| crystal | space group | system | theory | remark | result |
|---|---|---|---|---|---|
| MnCr₂ | - | slab cut parallel to the (0001) plane, approx. thickness: 12 Å, orientation: {111} (parent cubic basis), substitution: W for outermost Cr | MS1 | doubtful | density of states within about 0.2 eV of the Fermi level 0.586 states/eV per atom; spin polarisation near the Fermi level 28.37 %; largest spin moment on one atom 2.186 μB |
| BiHfMg | #129 | (100) slab, 6.5 Å slab | r2SCAN+SOC | - | density of states within about 0.2 eV of the Fermi level 0.608 states/eV per atom |
| Ga₃RhSr | #107 | (100) slab, 8.7 Å slab | HSEsol | - | density of states within about 0.2 eV of the Fermi level 0.465 states/eV per atom |
| SnCu₄Au₄ | #87 | - | GGA-PBEsol | - | density of states within about 0.2 eV of the Fermi level 0.301 states/eV per atom |
| AlTiZrSc | #129 | (100) slab, 6.2 Å slab | HSE | - | density of states within about 0.2 eV of the Fermi level 1.065 states/eV per atom |
| FeVTa₆ | #139 | (100) slab, 11.2 Å slab | HSE | - | density of states within about 0.2 eV of the Fermi level 0.711 states/eV per atom |
| BiGd | #225 | (001) slab, 12.6 Å slab | WC | - | density of states within about 0.2 eV of the Fermi level 0.409 states/eV per atom; spin polarisation near the Fermi level -53.60 %; largest spin moment on one atom 6.946 μB |
| BaZnIn3 | I4mm | - | SCAN+rVV10 | - | density of states within about 0.2 eV of the Fermi level 0.345 states/eV per atom |
| Nb2CrRu | P4/mmm | (110) surface, 4.4 Å film | r2SCAN+SOC | - | density of states within about 0.2 eV of the Fermi level 0.886 states/eV per atom; largest spin moment on one atom 2.663 μB; largest orbital moment on one atom, in size 0.018 μB |
| Ni₃Pt₄Fe | #139 | (100) slab, 9.5 Å slab | HSEsol | - | density of states within about 0.2 eV of the Fermi level 0.291 states/eV per atom; spin polarisation near the Fermi level -35.34 %; largest spin moment on one atom 3.741 μB |
| Ru2IrSi3 | P4/mmm | (101) surface, 5.6 Å film | GGA-PBEsol | doubtful | density of states within about 0.2 eV of the Fermi level 0.469 states/eV per atom |
| SnTiSe₄ | #12 | nanosheet, number of layers: 1 | DFT-LDA | - | density of states within about 0.2 eV of the Fermi level 0.244 states/eV per atom |
| Ta2Si | I4/mcm | - | TM | - | density of states within about 0.2 eV of the Fermi level 0.531 states/eV per atom |
| In₂Au₃Pd₄ | #12 | (100) slab, 8.3 Å slab | r²SCAN | - | density of states within about 0.2 eV of the Fermi level 0.439 states/eV per atom |
| Pd₄PtNb | #65 | (100) slab, 3.9 Å slab | HSE | - | density of states within about 0.2 eV of the Fermi level 0.686 states/eV per atom |
| ZnNiIrSr | #160 | - | GAM | - | density of states within about 0.2 eV of the Fermi level 0.567 states/eV per atom; mean Fermi velocity 3.570 10⁵ m/s |